DFT results

Pb2GeSbS5 (space group Cmc21) by r2SCAN+rVV10 → unscreened plasma frequency 2.57 eV, square root of the mean-square Fermi velocity 7.41 ×10⁵ m/s, ρ_0λ product 63.0 ×10⁻¹⁶ Ω m², lowest Drude plasma frequency 0.53 eV, plasma frequency along the direction where it is highest 4.30 eV, ρλ product along the best axis 24.1 ×10⁻¹⁶ Ω m²
BiPtInO6 (space group P42nm) by r2SCAN → unscreened plasma frequency 0.51 eV, square root of the mean-square Fermi velocity 1.89 ×10⁵ m/s, ρ_0λ product 514 ×10⁻¹⁶ Ω m², lowest Drude plasma frequency 0.50 eV, plasma frequency along the direction where it is highest 0.51 eV, ρλ product along the best axis 456 ×10⁻¹⁶ Ω m²
ZrNb4Ru5 (space group P4/mmm) by r2SCAN → unscreened plasma frequency 4.71 eV, square root of the mean-square Fermi velocity 3.60 ×10⁵ m/s, ρ_0λ product 8.98 ×10⁻¹⁶ Ω m², lowest Drude plasma frequency 3.88 eV, plasma frequency along the direction where it is highest 5.08 eV, ρλ product along the best axis 7.57 ×10⁻¹⁶ Ω m²
Sc3Co (space group Immm) by r2SCAN → unscreened plasma frequency 3.59 eV, square root of the mean-square Fermi velocity 3.34 ×10⁵ m/s, ρ_0λ product 13.2 ×10⁻¹⁶ Ω m², lowest Drude plasma frequency 3.10 eV, plasma frequency along the direction where it is highest 3.82 eV, ρλ product along the best axis 10.9 ×10⁻¹⁶ Ω m²
NbCoB2 (space group Pnma) by r2SCAN → unscreened plasma frequency 2.75 eV, square root of the mean-square Fermi velocity 2.80 ×10⁵ m/s, ρ_0λ product 20.0 ×10⁻¹⁶ Ω m², lowest Drude plasma frequency 2.04 eV, plasma frequency along the direction where it is highest 3.17 eV, ρλ product along the best axis 16.6 ×10⁻¹⁶ Ω m²
ZrPd6Al5 (space group Cmmm) by r2SCAN → unscreened plasma frequency 4.29 eV, square root of the mean-square Fermi velocity 5.50 ×10⁵ m/s, ρ_0λ product 16.0 ×10⁻¹⁶ Ω m², lowest Drude plasma frequency 3.07 eV, plasma frequency along the direction where it is highest 5.07 eV, ρλ product along the best axis 11.7 ×10⁻¹⁶ Ω m²
SrPdGe2 (space group R-3m) by r2SCAN → unscreened plasma frequency 4.47 eV, square root of the mean-square Fermi velocity 7.94 ×10⁵ m/s, ρ_0λ product 20.1 ×10⁻¹⁶ Ω m², lowest Drude plasma frequency 3.31 eV, plasma frequency along the direction where it is highest 4.94 eV, ρλ product along the best axis 16.7 ×10⁻¹⁶ Ω m²
GdRu2SiC (space group Cmcm) by r2SCAN → unscreened plasma frequency 3.10 eV, square root of the mean-square Fermi velocity 3.54 ×10⁵ m/s, ρ_0λ product 19.4 ×10⁻¹⁶ Ω m², lowest Drude plasma frequency 2.51 eV, plasma frequency along the direction where it is highest 3.65 eV, ρλ product along the best axis 14.1 ×10⁻¹⁶ Ω m²
Y8PdGa2 (space group C2/m) by r2SCAN → unscreened plasma frequency 1.70 eV, square root of the mean-square Fermi velocity 2.09 ×10⁵ m/s, ρ_0λ product 37.9 ×10⁻¹⁶ Ω m², lowest Drude plasma frequency 1.60 eV, plasma frequency along the direction where it is highest 1.79 eV, ρλ product along the best axis 34.1 ×10⁻¹⁶ Ω m²
K5V3Cl12 (space group P-62m) by r2SCAN+U+rVV10 → unscreened plasma frequency 0.46 eV, square root of the mean-square Fermi velocity 0.74 ×10⁵ m/s, ρ_0λ product 178 ×10⁻¹⁶ Ω m², lowest Drude plasma frequency 0.09 eV, plasma frequency along the direction where it is highest 0.79 eV, ρλ product along the best axis 61.4 ×10⁻¹⁶ Ω m²
AgAu8Ga2 (space group C2/m) by r2SCAN → unscreened plasma frequency 5.63 eV, square root of the mean-square Fermi velocity 9.47 ×10⁵ m/s, ρ_0λ product 15.7 ×10⁻¹⁶ Ω m², lowest Drude plasma frequency 4.97 eV, plasma frequency along the direction where it is highest 6.49 eV, ρλ product along the best axis 12.6 ×10⁻¹⁶ Ω m²
AgZn11Ga17 (space group Cm) by r2SCAN → unscreened plasma frequency 4.58 eV, square root of the mean-square Fermi velocity 6.70 ×10⁵ m/s, ρ_0λ product 17.2 ×10⁻¹⁶ Ω m², lowest Drude plasma frequency 4.47 eV, plasma frequency along the direction where it is highest 4.68 eV, ρλ product along the best axis 16.7 ×10⁻¹⁶ Ω m²
Zr3Ru5B2 (space group P4/mbm) by r2SCAN → unscreened plasma frequency 3.46 eV, square root of the mean-square Fermi velocity 3.56 ×10⁵ m/s, ρ_0λ product 15.9 ×10⁻¹⁶ Ω m², lowest Drude plasma frequency 3.32 eV, plasma frequency along the direction where it is highest 3.74 eV, ρλ product along the best axis 13.0 ×10⁻¹⁶ Ω m²
BaPt2Au4 (space group I4/mmm) by r2SCAN → unscreened plasma frequency 3.78 eV, square root of the mean-square Fermi velocity 5.21 ×10⁵ m/s, ρ_0λ product 19.4 ×10⁻¹⁶ Ω m², lowest Drude plasma frequency 2.61 eV, plasma frequency along the direction where it is highest 4.24 eV, ρλ product along the best axis 15.9 ×10⁻¹⁶ Ω m²
HfRuPt2 (space group P4/mmm) by r2SCAN → unscreened plasma frequency 4.98 eV, square root of the mean-square Fermi velocity 5.07 ×10⁵ m/s, ρ_0λ product 10.7 ×10⁻¹⁶ Ω m², lowest Drude plasma frequency 4.62 eV, plasma frequency along the direction where it is highest 5.63 eV, ρλ product along the best axis 8.52 ×10⁻¹⁶ Ω m²
LiBaUTe3 (space group Cmcm) by r2SCAN+rVV10 → unscreened plasma frequency 0.29 eV, square root of the mean-square Fermi velocity 2.00 ×10⁵ m/s, lowest Drude plasma frequency 0.15 eV, plasma frequency along the direction where it is highest 0.45 eV, ρλ product along the best axis 626 ×10⁻¹⁶ Ω m², degree of transport spin polarisation 100 %
Hf3Rh4Zn (space group P4/mmm) by r2SCAN → unscreened plasma frequency 4.70 eV, square root of the mean-square Fermi velocity 4.77 ×10⁵ m/s, ρ_0λ product 11.2 ×10⁻¹⁶ Ω m², lowest Drude plasma frequency 3.11 eV, plasma frequency along the direction where it is highest 5.32 eV, ρλ product along the best axis 9.05 ×10⁻¹⁶ Ω m²
Mg5Sn2Ge2 (space group Cmce) by r2SCAN → unscreened plasma frequency 4.24 eV, square root of the mean-square Fermi velocity 9.01 ×10⁵ m/s, ρ_0λ product 26.8 ×10⁻¹⁶ Ω m², lowest Drude plasma frequency 0.96 eV, plasma frequency along the direction where it is highest 5.34 eV, ρλ product along the best axis 17.6 ×10⁻¹⁶ Ω m²
TiMnRhIr (space group F-43m) by r2SCAN → unscreened plasma frequency 2.79 eV, square root of the mean-square Fermi velocity 4.57 ×10⁵ m/s, ρ_0λ product 31.9 ×10⁻¹⁶ Ω m², degree of transport spin polarisation 34 %
CaPdGa3 (space group I4mm) by r2SCAN → unscreened plasma frequency 6.16 eV, square root of the mean-square Fermi velocity 8.56 ×10⁵ m/s, ρ_0λ product 11.5 ×10⁻¹⁶ Ω m², lowest Drude plasma frequency 5.97 eV, plasma frequency along the direction where it is highest 6.25 eV, ρλ product along the best axis 10.8 ×10⁻¹⁶ Ω m²
Pd7Ge (space group Fm-3m) by r2SCAN → unscreened plasma frequency 3.50 eV, square root of the mean-square Fermi velocity 2.36 ×10⁵ m/s, ρ_0λ product 10.7 ×10⁻¹⁶ Ω m²
Au2BiP2 (space group Cmcm) by r2SCAN → unscreened plasma frequency 4.97 eV, square root of the mean-square Fermi velocity 7.56 ×10⁵ m/s, ρ_0λ product 16.5 ×10⁻¹⁶ Ω m², lowest Drude plasma frequency 4.49 eV, plasma frequency along the direction where it is highest 5.46 eV, ρλ product along the best axis 14.1 ×10⁻¹⁶ Ω m²
Sc2Rh4Ga3 (space group C2/m) by r2SCAN → unscreened plasma frequency 3.37 eV, square root of the mean-square Fermi velocity 5.15 ×10⁵ m/s, ρ_0λ product 23.6 ×10⁻¹⁶ Ω m², lowest Drude plasma frequency 3.24 eV, plasma frequency along the direction where it is highest 3.48 eV, ρλ product along the best axis 22.8 ×10⁻¹⁶ Ω m²
Ti2VPd9 (space group P4/mmm) by r2SCAN → unscreened plasma frequency 2.82 eV, square root of the mean-square Fermi velocity 4.09 ×10⁵ m/s, ρ_0λ product 31.0 ×10⁻¹⁶ Ω m², lowest Drude plasma frequency 2.15 eV, plasma frequency along the direction where it is highest 3.10 eV, ρλ product along the best axis 24.5 ×10⁻¹⁶ Ω m²
La6PtP2Se3 (space group C2/m) by r2SCAN+rVV10 → unscreened plasma frequency 2.19 eV, square root of the mean-square Fermi velocity 3.16 ×10⁵ m/s, ρ_0λ product 35.9 ×10⁻¹⁶ Ω m², lowest Drude plasma frequency 1.61 eV, plasma frequency along the direction where it is highest 2.50 eV, ρλ product along the best axis 28.9 ×10⁻¹⁶ Ω m²
LaYSi (space group P4/nmm) by r2SCAN → unscreened plasma frequency 2.34 eV, square root of the mean-square Fermi velocity 3.37 ×10⁵ m/s, ρ_0λ product 32.2 ×10⁻¹⁶ Ω m², lowest Drude plasma frequency 2.30 eV, plasma frequency along the direction where it is highest 2.43 eV, ρλ product along the best axis 29.7 ×10⁻¹⁶ Ω m²
Fe3Al (space group Immm) by r2SCAN → unscreened plasma frequency 5.83 eV, square root of the mean-square Fermi velocity 6.13 ×10⁵ m/s, ρ_0λ product 10.4 ×10⁻¹⁶ Ω m², lowest Drude plasma frequency 5.58 eV, plasma frequency along the direction where it is highest 6.10 eV, ρλ product along the best axis 9.27 ×10⁻¹⁶ Ω m²
Ca3Ni2Zn7 (space group R-3m) by r2SCAN → unscreened plasma frequency 3.96 eV, square root of the mean-square Fermi velocity 4.41 ×10⁵ m/s, ρ_0λ product 15.5 ×10⁻¹⁶ Ω m², lowest Drude plasma frequency 3.73 eV, plasma frequency along the direction where it is highest 4.37 eV, ρλ product along the best axis 12.3 ×10⁻¹⁶ Ω m²
ZnIn2Sn (space group P4/mmm) by r2SCAN → unscreened plasma frequency 9.89 eV, square root of the mean-square Fermi velocity 14.8 ×10⁵ m/s, ρ_0λ product 7.72 ×10⁻¹⁶ Ω m², lowest Drude plasma frequency 9.71 eV, plasma frequency along the direction where it is highest 9.99 eV, ρλ product along the best axis 7.60 ×10⁻¹⁶ Ω m²
Cu9Ga2Ge (space group P4/mmm) by r2SCAN → unscreened plasma frequency 7.65 eV, square root of the mean-square Fermi velocity 9.86 ×10⁵ m/s, ρ_0λ product 8.61 ×10⁻¹⁶ Ω m², lowest Drude plasma frequency 7.40 eV, plasma frequency along the direction where it is highest 7.77 eV, ρλ product along the best axis 8.29 ×10⁻¹⁶ Ω m²
TaNiRhIr (space group Pmmm) by r2SCAN → unscreened plasma frequency 4.08 eV, square root of the mean-square Fermi velocity 4.98 ×10⁵ m/s, ρ_0λ product 16.1 ×10⁻¹⁶ Ω m², lowest Drude plasma frequency 3.50 eV, plasma frequency along the direction where it is highest 4.46 eV, ρλ product along the best axis 13.9 ×10⁻¹⁶ Ω m²
VWCrRh9 (space group R3m) by r2SCAN → unscreened plasma frequency 4.19 eV, square root of the mean-square Fermi velocity 3.62 ×10⁵ m/s, ρ_0λ product 11.0 ×10⁻¹⁶ Ω m², lowest Drude plasma frequency 3.12 eV, plasma frequency along the direction where it is highest 4.64 eV, ρλ product along the best axis 9.29 ×10⁻¹⁶ Ω m²